Task: estimate the r2SCAN+rVV10 result for the band of the Si-O stretch of OH bonded to Si (mixed with the motion of the slab's own bonds; bend of OH bonded to Si; the higher in wavenumber of 2 such; 4 modes per cell) at the reacting site before the step Ga-O-H* + HfCl4 → Ga-O-HfCl3* + HCl (earlier: GaMe3 binds at O-H and loses Me as CH4, then H2O replaces the grafted group's Me with OH, releasing CH4 (twice)) on α-cristobalite SiO2(101) with 4.9 single silanols per nm² (1.6 nm² cell).
Answer: average bond length for the stretching mode 1.622 Å, longitudinal Cartesian force constant between the bonded atoms 27.6 eV/Å² and participation of the named motion in the band 59 %